Calculated properties

When Ti2CrIr2NiGa2 (P-4m2) is calculated with LDA, the mean density of states in a window of roughly ±0.2 eV centred on EF is 0.568 states/eV per atom, the spin polarisation in the vicinity of the Fermi level is -27.82 %, the modulus of rigidity (Hill average) is 76.55 GPa, the E_Hill is 206.9 GPa, the elastic stiffness constant C11 is 367.1 GPa and the elastic stiffness constant C12 is 118.2 GPa.
We ran r2SCAN on A15 V3Pd (Pm-3n) (+0.5% uniaxial strain along [111]) and found that its mean density of states in a window of roughly ±0.2 eV centred on EF is 1.503 states/eV per atom, its E(ε) − E(0) is 0.199 meV/atom and its longitudinal stress in uniaxial tension (+) or compression (−) is 0.940 GPa.
We ran r2SCAN on CuIrMoW (#25) (+2% uniaxial strain along [010]) and found that its mean density of states in a window of roughly ±0.2 eV centred on EF is 0.644 states/eV per atom, its average vF is 4.248 10⁵ m/s, its E(ε) − E(0) is 7.502 meV/atom and its longitudinal stress in uniaxial tension (+) or compression (−) is 8.343 GPa.
When AlGaCo₂Mn₂Ti₂ (#115) is calculated with PBEsol, the mean density of states in a window of roughly ±0.2 eV centred on EF is 1.081 states/eV per atom, the spin polarisation in the vicinity of the Fermi level is -89.42 %, the maximum atom-resolved spin moment is 0.890 μB, the magnetocrystalline anisotropy energy E_MCA (positive favors an easy axis) is 0.000 meV/atom, the magnetocrystalline anisotropy energy density (positive for an easy axis) is 0.003 MJ/m³ and the orbital moment of the most magnetic element is 0.044 μB.
When Sc3Pd2Al4 (P-6) (on the lattice of Sc3Pd2In4) is calculated with PBEsol, the mean density of states in a window of roughly ±0.2 eV centred on EF is 0.426 states/eV per atom, the modulus of rigidity (Hill average) is 42.99 GPa, the E_Hill is 102.9 GPa, the elastic stiffness constant C11 is 108.8 GPa, the elastic stiffness constant C12 is 22.83 GPa and the elastic stiffness constant C13 is 40.65 GPa.
When OsKOCl₄ (#12) is calculated with rev-vdW-DF2, the mean density of states in a window of roughly ±0.2 eV centred on EF is 0.657 states/eV per atom, the spin polarisation in the vicinity of the Fermi level is -49.53 % and the maximum atom-resolved spin moment is 0.535 μB.
When InPd₄Au (#65) is calculated with rVV10, the mean density of states in a window of roughly ±0.2 eV centred on EF is 0.435 states/eV per atom.
When MoV₇ (#123) (on the lattice of Nb7Mo) is calculated with AM05, the mean density of states in a window of roughly ±0.2 eV centred on EF is 2.112 states/eV per atom.
We ran PBEsol on AgNiF₄ (#12) (on the lattice of PdAgF4) and found that its mean density of states in a window of roughly ±0.2 eV centred on EF is 0.300 states/eV per atom and its maximum atom-resolved spin moment is 0.781 μB.
When PdNi3Au3In3 (P3m1) (-0.8% biaxial strain in the (0001) plane) is calculated with AM05, the mean density of states in a window of roughly ±0.2 eV centred on EF is 0.533 states/eV per atom.
When SnAg₄La₅ (#123) (+1.12% shear strain between [110] and [001]) is calculated with HSE06, the mean density of states in a window of roughly ±0.2 eV centred on EF is 0.753 states/eV per atom.
When SrAuSe2 (C2/m) is calculated with HSE06 (remark: doubtful: the cells may differ in a second way, such as a distortion that only some of them made, so their differences needn't come from the stated change), the mean density of states in a window of roughly ±0.2 eV centred on EF is 0.721 states/eV per atom and the average vF is 2.824 10⁵ m/s.
We ran PBEsol+SOC on Tm₂O₂Te (#164) and found that its mean density of states in a window of roughly ±0.2 eV centred on EF is 3.186 states/eV per atom, its maximum atom-resolved spin moment is 1.408 μB and its magnitude of the largest atomic orbital magnetic moment is 2.517 μB.
We ran PBEsol on AgTmSe₂ (#113) and found that its mean density of states in a window of roughly ±0.2 eV centred on EF is 2.035 states/eV per atom, its spin polarisation in the vicinity of the Fermi level is -78.77 % and its maximum atom-resolved spin moment is 1.530 μB.
When MoAu3 (Pmmn) is calculated with WC, the mean density of states in a window of roughly ±0.2 eV centred on EF is 0.990 states/eV per atom, the spin polarisation in the vicinity of the Fermi level is 52.42 % and the maximum atom-resolved spin moment is 0.723 μB.
When Nb₃B₄ (#71) (+1.5% shear strain between [010] and [100]) is calculated with PBEsol, the mean density of states in a window of roughly ±0.2 eV centred on EF is 0.287 states/eV per atom, the E(ε) − E(0) is 1.883 meV/atom and the σ_shear is 3.923 GPa.